Computed values

bare (111)-oriented copper surface, ordered monolayer of the phosphonic acid C6H6F9O3P (R-PO(OH)2 → RPO3H* + ½ H2, R = 1H,1H,2H,2H-perfluorohexyl), packing density 3.64 molecules/nm², 2 per supercell by optB88-vdW on rev-vdW-DF2 geometries (remark: not checked against measurements; noisy by about 0.05 eV) → bare-surface work function Φ0 5.06 eV
gaseous RhH(PF3)⁻, doublet, anion of: hydrido(trifluorophosphine)rhodium by ωB97X-D3(BJ) → Hirshfeld charge on Rh -0.29 e, Hirshfeld charge on H -0.30 e, sum of Hirshfeld atomic charges over the PF₃ ligand -0.41 e, Hirshfeld spin on Rh 1.04, Hirshfeld spin on H 0.00, Hirshfeld spin population on the trifluorophosphine ligand -0.04
surface reaction Mo(N(CH3)2)4(ads) → Mo(CH3NCH2)(N(CH3)2)3(ads) + H(ads) on Mo(110) at a preadsorbed B coverage of 24.0 nm⁻², lateral cell area: 1.75 nm² by optB88-vdW//rev-vdW-DF2 (remark: the same calculation in rev-vdW-DF2 missed its lab check on clean surfaces' barriers; the search may have missed a lower arrangement of the layer; the clean surface's value is doubtful; the clean surface's cell may differ in width) → change in transition-state energy from the clean surface, with both energies relative to the gas 0.22 eV
SiH3⁻ loss from Si(SiH3)F⁻ to form SiF in the gas phase by ωB97M-V//ωB97X-D3(BJ) (remark: not checked against measurements) → ΔE of dissociation at 0 K 2.21 eV